PBEsol + transition-state theory with r2SCAN vibrations predicts that interstitial Si in Ni3Si (space group Pm-3m) (remark: the same calculation in r2SCAN missed its lab check on diffusion in compounds; its lowest form is Si on Ni's site plus Ni interstitial) has a log10 of the defect diffusion coefficient in cm²/s at 300 °C of -6.8.
r2SCAN + transition-state theory with r2SCAN vibrations predicts that the Ir adatom on Si-terminated MnP-type IrSi(011) (ideal cut, lowest-energy termination) (remark: this method missed its lab check on pure metals' adatoms; the perfect crystal would probably distort at 0 K; a lower path may exist; uses lower magnetic states in which it wasn't relaxed; the crystal distorts easily, so it may depend on the cell) has a log10 of the defect diffusion coefficient along [100] in cm²/s at 300 °C of -16.7.
RPBE + transition-state theory with r2SCAN vibrations predicts that the Ir vacancy on fcc Ir(111) (ideal cut) (remark: the same calculation in r2SCAN missed its lab check on pure metals' adatoms) has a log10 of the defect diffusion coefficient in cm²/s at 300 °C of -19.4, a log10 of the surface mass-transport diffusion coefficient δD in cm³/s at 100 °C of -56.3, a log10 of the surface mass-transport diffusion coefficient δD in cm³/s at 300 °C of -39.6 and a log10 of the surface mass-transport diffusion coefficient δD in cm³/s at 400 °C of -35.0.
PBEsol + transition-state theory with r2SCAN vibrations predicts that palladium-on-silicon-site plus silicon monovacancy pair in palladium monosilicide (space group Pnma) (remark: the same calculation in r2SCAN missed its lab check on diffusion in compounds; a lower path may exist) has a log10 D$_d$ ∥ a (defect diffusivity in cm²/s, T = 300 °C) of -12.9.